Simulation summary

When (101) cleavage of tetragonal SiO2 in P41212, no. 92 (α-cristobalite structure, cut between atomic planes 0.43 Å apart, with O outermost on both sides) is calculated with DFT-r2SCAN, the maximum atomic moment m_max at a rigid cleavage opening of 1.4 Å is 0.20 μB, the maximum atomic moment m_max at a rigid cleavage opening of 1.9 Å is 0.45 μB, the maximum atomic moment m_max at a rigid cleavage opening of 2.6 Å is 0.56 μB, the maximum atomic moment m_max at a rigid cleavage opening of 3.6 Å is 0.59 μB and the maximum local magnetic moment at large rigid separation is 0.61 μB.
When (111) cleavage of cubic BAs in F-43m, no. 216 (cleaved between atomic layers 2.07 Å apart, one surface B-terminated and the other As-terminated) is calculated with DFT-r2SCAN, the maximum atomic moment m_max at a rigid cleavage opening of 1.4 Å is 0.21 μB, the maximum atomic moment m_max at a rigid cleavage opening of 1.9 Å is 0.27 μB, the maximum atomic moment m_max at a rigid cleavage opening of 2.6 Å is 0.32 μB and the maximum atomic moment m_max at a rigid cleavage opening of 3.6 Å is 0.33 μB.